Calculated properties

a freestanding (001)-oriented antipolar Pbca HfO2 thin film with a thickness of 2 cation layers (clean slab, indexed to a 10.0 × 5.2 × 5.0 Å bulk cell) was studied in one-shot HSE06 on r2SCAN+rVV10 orbitals and geometries (remark: not checked against measurements; the film left that phase as it relaxed, and what it became depends on the search), where its slab energy in excess of the bulk crystal divided by the total area of both surfaces equals 1.111 J/m² and its energy with respect to the bulk monoclinic (P21/c) phase equals 959.0 meV per cation.